First-principles data

amorphous mixed oxide of indium, gallium and zinc in the atomic proportions 2:2:1, Ga atom (bonded to 6 O; to 5 O without the defect; 3.65 Å from the defect) at interstitial H (charge -1; as H on metal; nearest metals Ga at 1.8 Å, In at 2.0 Å, In at 2.7 Å, In at 3.0 Å and Ga at 3.0 Å) by r²SCAN (remark: such values missed their lab check; a learned potential made the glass; usually not the lowest form at this charge) => nuclear quadrupole coupling constant C_Q of ⁷¹Ga -17.8 MHz, electric field gradient asymmetry parameter 0.24
amorphous mixed oxide of indium, gallium and zinc in the atomic proportions 4:2:3, Ga atom (bonded to 4 O; 3.91 Å from the defect) at an O vacancy holding one H (charge -1; as H on metal; the missing O was bonded to 3 In; nearest metals In at 1.7 Å, In at 2.1 Å, In at 2.3 Å, Ga at 3.0 Å and Zn at 3.1 Å) by HSE06 on r2SCAN geometries (remark: such values missed their lab check; a learned potential made the glass; it may ionize in a larger cell; metals trap two of the electrons, and in HSE06 such forms are almost never as stable as charge +1) => nuclear quadrupole coupling constant C_Q of ⁷¹Ga 21.4 MHz
amorphous InGaZnO4 of low density (5.53 g/cm³), Ga atom (bonded to 4 O; 2.89 Å from the defect) at an O vacancy holding one H (charge +1; as H on metal; the missing O was bonded to 2 In and 1 Ga; nearest metals In at 2.0 Å, In at 2.2 Å, Ga at 2.9 Å, Ga at 3.1 Å and Zn at 3.2 Å) by r²SCAN (remark: such values missed their lab check; a learned potential made the glass) => nuclear quadrupole coupling constant C_Q of ⁷¹Ga 14.6 MHz, electric field gradient asymmetry parameter 0.62
amorphous Ga-Zn-O with Ga:Zn = 2:1, Ga atom (bonded to 5 O; to 4 O without the defect; 2.91 Å from the defect) at interstitial H (charge -1; as a hydroxyl; nearest metals Ga at 2.4 Å, Zn at 2.4 Å, Ga at 2.7 Å, Ga at 2.9 Å and Ga at 2.9 Å) by HSE06 on r2SCAN geometries (remark: such values missed their lab check; a learned potential made the glass; metals trap two of the electrons, and in HSE06 such forms are almost never as stable as charge +1; includes a lasting rearrangement of the glass) => nuclear quadrupole coupling constant C_Q of ⁷¹Ga 16.5 MHz
amorphous Ga2O3, Ga atom (bonded to 5 O at 1.90 to 1.97 Å) (the lower in coupling of 2 such), defect-free, quenched sample 2 by HSE06 on r2SCAN geometries (remark: such values missed their lab check; a learned potential made the glass) => nuclear quadrupole coupling constant C_Q of ⁷¹Ga 16.5 MHz
amorphous In-Ga-O with In:Ga = 3:1, Ga atom (neighbours O at 1.81, 1.85, 1.86 and 1.86 Å; nearest metal Ga at 3.15 Å; 3.82 Å from the defect) at an O vacancy (charge +2; the missing O was bonded to 3 In and 1 Ga; nearest metals In at 2.4 Å, In at 2.4 Å, In at 2.7 Å, Ga at 3.0 Å and Ga at 3.5 Å) by HSE06 on r2SCAN geometries (remark: such values missed their lab check; a learned potential made the glass; includes a lasting rearrangement of the glass) => nuclear quadrupole coupling constant C_Q of ⁷¹Ga -10.8 MHz, electric field gradient asymmetry parameter 0.72
amorphous mixed oxide of indium, gallium and zinc in the atomic proportions 3:1:1, Ga atom (bonded to 4 O; 2.47 Å from the defect) at interstitial H (charge -1; as a hydroxyl; nearest metals Zn at 2.3 Å, Zn at 2.4 Å, Ga at 2.5 Å, Ga at 2.6 Å and In at 2.6 Å) by r²SCAN (remark: such values missed their lab check; a learned potential made the glass; it may ionize in a larger cell; metals trap two of the electrons, and in HSE06 such forms are almost never as stable as charge +1) => nuclear quadrupole coupling constant C_Q of ⁷¹Ga -18.7 MHz, electric field gradient asymmetry parameter 0.56
amorphous In-Ga oxide (In:Ga = 1:5), Ga atom (bonded to 4 O; to 5 O without the defect; 3.66 Å from the defect) at an O vacancy (charge 0; the missing O was bonded to 1 In and 3 Ga; nearest metals Ga at 1.3 Å, In at 2.2 Å, Ga at 2.4 Å, Ga at 3.0 Å and In at 3.5 Å) by HSE06 on r2SCAN geometries (remark: such values missed their lab check; a learned potential made the glass) => nuclear quadrupole coupling constant C_Q of ⁷¹Ga -27.0 MHz
amorphous In-Ga-O with In:Ga = 1:1, Ga atom (bonded to 5 O; 2.50 Å from the defect) at interstitial H (charge -1; as a hydroxyl; nearest metals Ga at 2.5 Å, Ga at 2.5 Å, Ga at 2.5 Å, In at 2.5 Å and Ga at 3.1 Å) by r²SCAN (remark: such values missed their lab check; a learned potential made the glass; metals trap two of the electrons, and in HSE06 such forms are almost never as stable as charge +1; includes a lasting rearrangement of the glass) => nuclear quadrupole coupling constant C_Q of ⁷¹Ga 13.5 MHz, electric field gradient asymmetry parameter 0.61
amorphous mixed oxide of indium, gallium and zinc in the atomic proportions 1:2:1, Ga atom (bonded to 5 O at 1.85 to 2.13 Å), defect-free, quenched sample 4 by r2SCAN with semicore states (remark: such values missed their lab check; a learned potential made the glass) => nuclear quadrupole coupling constant C_Q of ⁷¹Ga 22.4 MHz
amorphous mixed oxide of indium, gallium and zinc in the atomic proportions 1:3:6, Ga atom (bonded to 4 O; 3.64 Å from the defect) at an O vacancy holding one H (charge -1; as H on metal; the missing O was bonded to 1 Ga and 3 Zn; nearest metals Ga at 1.7 Å, Zn at 2.0 Å, Zn at 2.7 Å, Zn at 3.1 Å and Zn at 3.2 Å) by HSE06 on r2SCAN geometries (remark: such values missed their lab check; a learned potential made the glass; it may ionize in a larger cell; metals trap two of the electrons, and in HSE06 such forms are almost never as stable as charge +1) => nuclear quadrupole coupling constant C_Q of ⁷¹Ga -13.9 MHz
amorphous In-Ga oxide (In:Ga = 1:2), Ga atom (bonded to 4 O at 1.81 to 1.86 Å), defect-free, quenched sample 2 by HSE06 on r2SCAN geometries (remark: such values missed their lab check; a learned potential made the glass) => nuclear quadrupole coupling constant C_Q of ⁷¹Ga 11.9 MHz
amorphous mixed oxide of indium, gallium and zinc in the atomic proportions 1:4:1, Ga atom (with a share of the trapped electrons; neighbours O at 1.85, 1.85 and 1.97 Å; nearest metal Ga at 2.51 Å; 1.62 Å from the defect) at an O vacancy (charge 0; the missing O was bonded to 3 Ga; nearest metals Ga at 1.4 Å, Ga at 1.6 Å, Ga at 2.1 Å, Ga at 2.8 Å and Ga at 3.4 Å) by HSE06 on r2SCAN geometries (remark: such values missed their lab check; a learned potential made the glass) => nuclear quadrupole coupling constant C_Q of ⁷¹Ga 26.6 MHz, electric field gradient asymmetry parameter 0.69
amorphous Ga-Zn oxide (Ga:Zn = 5:1), Ga atom (bonded to 4 O; to 5 O without the defect; 2.64 Å from the defect) at an O vacancy holding two H (charge +2; as one H on metal and a hydroxyl; the missing O was bonded to 2 Ga and 2 Zn; nearest metals Ga at 1.8 Å, Zn at 2.2 Å, Ga at 2.3 Å, Zn at 2.5 Å and Ga at 3.2 Å) by r²SCAN (remark: such values missed their lab check; a learned potential made the glass) => nuclear quadrupole coupling constant C_Q of ⁷¹Ga 23.4 MHz, electric field gradient asymmetry parameter 0.80
amorphous mixed oxide of indium, gallium and zinc in the atomic proportions 2:1:2, Ga atom (bonded to 5 O at 1.84 to 2.09 Å), defect-free, quenched sample 4 by r²SCAN (remark: such values missed their lab check; a learned potential made the glass) => nuclear quadrupole coupling constant C_Q of ⁷¹Ga -20.2 MHz, electric field gradient asymmetry parameter 0.13
amorphous In-Ga-Zn oxide (In:Ga:Zn = 4:1:1), Ga atom (bonded to 4 O at 1.83 to 1.86 Å), defect-free, quenched sample 3 by r2SCAN with semicore states (remark: such values missed their lab check; a learned potential made the glass) => nuclear quadrupole coupling constant C_Q of ⁷¹Ga -17.5 MHz
amorphous mixed oxide of indium, gallium and zinc in the atomic proportions 2:1:1, Ga atom (bonded to 4 O; 3.13 Å from the defect) at interstitial H (charge +1; as a hydroxyl; nearest metals In at 2.6 Å, In at 2.8 Å, Ga at 2.8 Å, In at 2.9 Å and Ga at 3.1 Å) by HSE06 on r2SCAN geometries (remark: such values missed their lab check; a learned potential made the glass) => nuclear quadrupole coupling constant C_Q of ⁷¹Ga 19.2 MHz
amorphous In-Ga-O with In:Ga = 2:1, Ga atom (bonded to 4 O; 2.80 Å from the defect) at interstitial H (charge -1; as a hydroxyl; nearest metals Ga at 2.4 Å, In at 2.6 Å, In at 2.6 Å, Ga at 2.8 Å and In at 2.9 Å) by LAK on r2SCAN geometries (remark: such values missed their lab check; a learned potential made the glass; metals trap two of the electrons, and in HSE06 such forms are almost never as stable as charge +1) => nuclear quadrupole coupling constant C_Q of ⁷¹Ga 16.6 MHz
amorphous mixed oxide of indium, gallium and zinc in the atomic proportions 2:3:1, Ga atom (bonded to 4 O; 3.91 Å from the defect) at an O vacancy holding two H (charge +2; as one H on metal and a hydroxyl; the missing O was bonded to 2 In, 1 Ga and 1 Zn; nearest metals Ga at 1.8 Å, In at 2.2 Å, Zn at 2.5 Å, In at 2.5 Å and In at 3.6 Å) by r²SCAN (remark: such values missed their lab check; a learned potential made the glass) => nuclear quadrupole coupling constant C_Q of ⁷¹Ga -20.2 MHz, electric field gradient asymmetry parameter 0.26